Calculations on the gas-phase abstraction SiH3N(CH3)2 + O → SiH2N(CH3)2 + OH with r²SCAN-D4 on a saddle from the learned potential OrbMol-v2 (remark: not checked against measurements; DFT didn't confirm this saddle) yield a transition-state electronic energy relative to the separated reactants (triplet path) of -47.8 kJ/mol.
With optB88-vdW//r²SCAN+rVV10, we obtain for the reaction MoF6 → MoF6* (between the inhibitors) at a full inhibitor layer of aniline (bound by aniline → C6H6N* + ½ H2; 4.5 per nm²) on clean (100)-oriented TiN surface (1.78 nm² cell) (remark: not checked against measurements) a reaction energy to the adsorbed products, relative to the separated reactants of -1.67 eV.
With DFT (r2SCAN), we obtain for h-BN-like ZnO with 4.17% Be substitution on the cation sublattice, layers constrained to be planar (stress-free, one quasi-random Zn46Be2O48 cell) (remark: not checked against measurements) a total energy relative to the wurtzite structure of 137.2 meV per formula unit.
With r²SCAN+rVV10, we obtain for tetrakis(dimethylamido)hafnium adsorbed on a full inhibitor layer of acetylacetone (enol) (bound by Hacac → C5H7O2* + H*; 2.6 per nm²) on bare (001) face of TiSi₂ in the C54 structure (Strukturbericht notation) (1.57 nm² cell) (remark: not checked against measurements; the slab has a lower form) an energy of molecular adsorption, with negative values meaning bound of -0.61 eV.
With rev-vdW-DF2, we obtain for a substitutional I impurity at a lattice site 4.3 Å beneath the (111) surface of Rh a z(I) − z(top atoms of clean surface) of -4.30 Å, an I displacement from the ideal lattice site of 0.04 Å, a minimum I–Rh interatomic distance of 2.73 Å, an atoms-in-molecules (AIM) charge of iodine of 0.35 e and a largest atomic displacement in the host lattice of 0.14 Å.
With DFT-PBEsol, we obtain for AlN (wurtzite), In content 16.7% of cation sites ((0001) film at +2% biaxial strain, one quasi-random Al40In8N48 cell) (remark: not checked against measurements) an a of 3.242 Å and a unit-cell dimension along the c axis of 5.047 Å.
Calculations on an additional copper atom in the amorphous Ta₃N₅ matrix (charge +2, Fermi level at mid-gap, mean over cells' lowest sites) with r²SCAN+rVV10 on r²SCAN geometries (remark: not checked against measurements; a learned potential made the glass) yield a formation energy with μ_Cu = E(bulk Cu) of -0.26 eV and an incorporation energy relative to an isolated Cu atom of -4.39 eV.
With HSE06 on r²SCAN geometries, we obtain for a Ga atom (neighbours O at 1.83, 1.84 and 1.92 Å; nearest metal Ga at 2.95 Å; 1.56 Å from the defect) with the most spin in its sphere at an O vacancy (charge +1; the missing O was bonded to 2 Ga and 1 Zn; nearest metals Ga at 1.5 Å, Ga at 1.6 Å, Zn at 3.0 Å, Zn at 3.1 Å and Zn at 3.5 Å) in In-Ga-Zn oxide (amorphous, 1:3:6 metal atomic ratio) (remark: a learned potential made the glass; this form is never the stable one in HSE06) a l = 0 component of the spin population in the atom's PAW augmentation sphere of 0.081 electrons, an atomic p spin population (PAW sphere) of 0.089 electrons and a d spin density integrated over the atom's PAW sphere of 0.012 electrons.
With LC-ωPBE-D3(BJ)/SMD//B3LYP-D4, we obtain for the aqueous-phase hydrolysis of the Si-N linkage by water in the Si(OH)₃-NHBH₂ cluster representing SiBN (3 further explicit waters, in pure water, associative path) (remark: this method missed its lab check; ωB97M-V's Si-N barriers are far below those from measured etch rates) a ΔG‡ at 25 °C (maximum rise in G from the reactants or any prior minimum) of 109.4 kJ mol⁻¹ and a log10 of the reaction rate per bond in 1/s from the Eyring equation for pure water at 25 °C of -6.4.
With DFT (r2SCAN), we obtain for Sm-type Li (r2SCAN structure) a (ρ₀λ)_a, constant mean free path of 9.86 ×10⁻¹⁶ Ω m², a resistivity–mean free path product for transport along c, constant-λ approximation of 9.72 ×10⁻¹⁶ Ω m² and a ρ_0λ from the directionally averaged conductivity in the constant-mean-free-path approximation of 9.81 ×10⁻¹⁶ Ω m².
Calculations on the reaction Mo(MeCp)(CO)2(NO) → Mo(MeCp)(CO)(NO)* + CO* (Mo(MeCp)(CO)2(NO) = dicarbonyl(methylcyclopentadienyl)(nitrosyl)molybdenum) at a full inhibitor layer of acetic acid (bound by AcOH → C2H3O2* + ½ H2; 7.4 per nm²) on pristine W(110) (1.48 nm² cell) with r²SCAN+rVV10 (remark: the inhibitors move aside, over an unknown barrier) yield a d(Mo–C) of the reacting pair at the TS of 3.03 Å and a d(C–W) of the reacting pair at the TS of 6.79 Å.
Calculations on a pair of neutral Ca and Se atoms in vacuum (lowest electronic state found) with scalar-relativistic r²SCAN yield a HOMO energy at 0.6 Å of -3.75 eV, a HOMO energy at 0.7 Å of -4.23 eV, a HOMO energy at 0.8 Å of -4.20 eV, a HOMO energy at 0.9 Å of -2.80 eV, a HOMO energy at 1 Å of -1.88 eV and a HOMO energy at 1.1 Å of -3.03 eV.
Calculations on LuNiSn₄ (Cmmm) (r2SCAN structure, axes a < c < b) with PBEsol + Boltzmann transport with a constant relaxation time (remark: the same calculation in r2SCAN missed its lab check on Hall coefficients for a constant mean free path; a component's sign depends on the scattering that is assumed; so anisotropic that a polycrystal's value can lie far from the mean) yield an ordinary R_H at 295 K (H ∥ a, low-field limit, negative if electron-like) of 7.63 ×10⁻¹⁰ m³/C, an ordinary low-field Hall coefficient R_H for B ∥ b at 295 K (negative for electrons) of -0.350 ×10⁻¹⁰ m³/C, an initial slope dρ_H/dB of the ordinary Hall resistivity at 295 K for B ∥ c (negative if electron-like) of 5.66 ×10⁻¹⁰ m³/C and a directional mean of the ordinary Hall coefficient for ω_cτ ≪ 1 at 295 K (R_H < 0 for electrons) of 4.31 ×10⁻¹⁰ m³/C.
With ωB97M-V//ωB97X-D3(BJ), we obtain for the gas-phase dissociation P(OMe)⁺ → P + OCH3⁺ (rearranged) (remark: not checked against measurements) a D(0 K) of 2.69 eV.
With scalar-relativistic r²SCAN, we obtain for a pair of neutral N and P atoms in vacuum (lowest electronic state found, spin-unrestricted) a number of unpaired electrons (n_α − n_β) at r = 0.8 Å of 0.00, a number of unpaired electrons (n_α − n_β) at r = 0.9 Å of 0.00, a number of unpaired electrons (n_α − n_β) at r = 1 Å of 0.00, a number of unpaired electrons (n_α − n_β) at r = 1.1 Å of 0.00, a number of unpaired electrons (n_α − n_β) at r = 1.2 Å of 0.00 and a number of unpaired electrons (n_α − n_β) at r = 1.3 Å of 0.00.
Calculations on antipolar orthorhombic (Pbca) HfO₂ doped with 18.8 cat.% In, charge-compensated by oxygen vacancies on 4.69% of the O sites (stress-free, one quasi-random Hf26In6O61 cell) with DFT (LDA) (remark: not checked against measurements) yield a short lattice constant of the pseudocubic cell of 5.001 Å, a second-longest pseudocubic lattice parameter of 5.029 Å and a longest edge of the pseudocubic cell of 5.168 Å.
Calculations on a pair of neutral Mg and S atoms in vacuum (lowest electronic state found, spin-unrestricted) with scalar-relativistic r²SCAN yield a number of unpaired electrons (n_α − n_β) at r = 2 Å of 0.00.
Calculations on N₂ on the 2×1 Si(100) surface, each dimer half OH- and half H-terminated, with the OH ends all on one side of the row (coverage 0.85 per nm², intact) with r²SCAN+rVV10 yield a sum of the net atomic Bader charges over the adsorbate of 0.00 e and a change in vacuum level on adsorption of -0.05 eV.
Calculations on the W_In-V_In associate in GaInO₄Zn (P2/m) (Ga and Zn ordered in rows, charge 0, on the In site with 6 O at 2.15 to 2.21 Å and the In site with 6 O at 2.17 to 2.23 Å, atom: In with 6 O at 2.06 to 2.43 Å, 3.3 Å from the defect) with PBEsol ΔSCF on r²SCAN geometries (remark: such values missed their lab check, which had only other elements) yield an In 3d XPS chemical shift vs. the equivalent site in the defect-free crystal of 0.36 eV and an In 3d binding energy minus its site-averaged value in the defect-free lattice of 0.38 eV.
With DD-PBE0 on r²SCAN geometries, we obtain for an additional copper atom in the amorphous HfO₂ matrix (charge -1, Fermi level at mid-gap, mean over cells' lowest sites) (remark: not checked against measurements; a learned potential made the glass; charge or spin leaves the guest in some cells; the glass settled further in some cells) an incorporation energy relative to an isolated Cu atom of 0.40 eV.
Calculations on a C atom (bonded to H, 2 C and Mn; C-C 1.42 to 1.43 Å, C-Mn 2.14 Å; one of 2 alike) of gaseous tricarbonyl(methylcyclopentadienyl)manganese (Mn(MeCp)(CO)3) (isolated molecule) with r²SCAN on r²SCAN+rVV10 geometries yield a ground-state q_Bader(C) of -0.14 e and a net Bader charge of the core-ionized carbon atom, core-hole charge included of -1.27 e.
Calculations on gaseous SnMe(NH2)3 (name: triamido(methyl)tin) with PBE0-D3(BJ)//ωB97X-D3(BJ) (remark: not checked against measurements) yield an IP_vert of 8.58 eV and an adiabatic ionisation potential (AIP) of 7.98 eV.
Calculations on an unsupported (10-10) film with a thickness of 1.41 nm, made of Ru (P6₃/mmc) (12 atomic layers, both faces Ru-terminated and cut 0.78 Å above the next layer, 300 K, current along [0001]) with DFT (r2SCAN) (remark: not checked against measurements; magnetic here, unlike the bulk, perhaps spuriously; functionals differ widely on its moments) yield a ballistic conductance divided by width (G_b/W) of 19.6 G₀/nm, a ballistic Landauer conductance per cross-sectional area G/A of 1.08 ×10¹⁵ S/m², a ballistic conductance per unit area relative to bulk of 0.641, a σ/σ_bulk (same constant τ) of 0.383 and a relative contribution of the majority spin channel to the total ballistic conductance of 56 %.
Calculations on Ga₀.₇₅Sc₀.₂₅N (wurtzite), Gd content 12.5% of cation sites (stress-free, one quasi-random Ga30Sc12Gd6N48 cell) with DFT (r2SCAN) (remark: not checked against measurements) yield an a of 3.372 Å and a unit-cell dimension along the c axis of 5.229 Å.